Simulation summary

At the DFT-r2SCAN level, orthorhombic B₄FeTh (Cmmm, #65) shows a density of 8.575 g/cm³, a mean distance to the nearest neighbour of 2.009 Å, a lattice constant a of 7.394 Å, a lattice constant b of 9.516 Å, a lattice constant c of 3.646 Å and a mean distance from Fe to its 11 nearest neighbours of 2.369 Å.
At the DFT-PBE level, In (I4/mmm) shows a density of 6.949 g/cm³ and a mean distance to the nearest neighbour of 3.359 Å. Measurements on In (I4/mmm) find a density of 7.31 g/cm³ (A6, 298 K).
At the DFT-PBEsol level, orthorhombic HfN₆NbTi₂Zr₂ (Amm2, #38) shows a density of 8.140 g/cm³, a mean distance to the nearest neighbour of 2.150 Å, a lattice constant a of 4.409 Å, a lattice constant b of 4.429 Å, a lattice constant c of 13.24 Å and a mean distance from Hf to its 6 nearest neighbours of 2.205 Å.
At the DFT-PBEsol level, hexagonal CoIn₉KNi (P6̄m2, #187) shows a density of 7.150 g/cm³, a mean distance to the nearest neighbour of 2.769 Å, a lattice constant a of 8.650 Å, a lattice constant c of 4.266 Å, a mean distance from Co to its 9 nearest neighbours of 2.709 Å and a mean distance from Ni to its 9 nearest neighbours of 2.731 Å.
According to DFT-PBE, cubic ordered Al₀.₇₅Ga₀.₂₅Sb (P4̄3m, #215) has a density of 4.384 g/cm³, a mean distance to the nearest neighbour of 2.697 Å, a lattice constant a of 6.228 Å, a mean distance from Ga to its 4 nearest neighbours of 2.697 Å and a mean distance from Al to its 4 nearest neighbours of 2.697 Å.
According to DFT-PBEsol, TaV2Nb3C6 (C2/m) has a density of 8.498 g/cm³, a mean distance to the nearest neighbour of 2.137 Å, a lattice constant a of 13.40 Å, a lattice constant b of 3.087 Å, a lattice constant c of 6.144 Å and a β of the conventional cell of 103.0 °.
At the DFT-PBEsol level, cubic Rh₃Ru (Pm3̄m, #221) shows a density of 12.65 g/cm³, a mean distance to the nearest neighbour of 2.669 Å, a lattice constant a of 3.775 Å, a mean distance from Ru to its 12 nearest neighbours of 2.669 Å and a mean distance from Rh to its 12 nearest neighbours of 2.669 Å.
At the DFT-PBE level, cubic Al₄CuNi₃ (Im3̄m, #229) shows a density of 5.832 g/cm³, a mean distance to the nearest neighbour of 2.523 Å, a lattice constant a of 5.828 Å, a mean distance from Ni to its 8 nearest neighbours of 2.523 Å and a mean distance from Cu to its 8 nearest neighbours of 2.523 Å.
According to DFT-PBEsol, monoclinic C₆Mo₃NbTa₄ (Pm, #6) has a density of 11.92 g/cm³, a mean distance to the nearest neighbour of 2.143 Å, a lattice constant a of 5.348 Å, a lattice constant b of 3.091 Å, a lattice constant c of 10.08 Å and a β of the conventional cell of 100.3 °.
According to DFT-PBEsol, trigonal Al₂Co₃Fe (P3̄m1, #164) has a density of 7.111 g/cm³, a mean distance to the nearest neighbour of 2.418 Å, a lattice constant a of 3.975 Å, a lattice constant c of 4.890 Å, a mean distance from Fe to its 8 nearest neighbours of 2.433 Å and a mean distance from Al to its 8 nearest neighbours of 2.440 Å.
According to DFT-PBEsol, orthorhombic CsNbO₆W (Imma, #74) has a density of 5.990 g/cm³, a mean distance to the nearest neighbour of 2.060 Å, a lattice constant a of 7.305 Å, a lattice constant b of 7.375 Å, a lattice constant c of 10.41 Å and a mean distance from Nb to its 6 nearest neighbours of 1.973 Å.
At the DFT-r2SCAN level, trigonal GeP₆Si₂Zn₃ (P31m, #157) shows a density of 3.641 g/cm³, a mean distance to the nearest neighbour of 2.260 Å, a lattice constant a of 6.553 Å, a lattice constant c of 6.265 Å and a mean distance from Zn to its 4 nearest neighbours of 2.323 Å.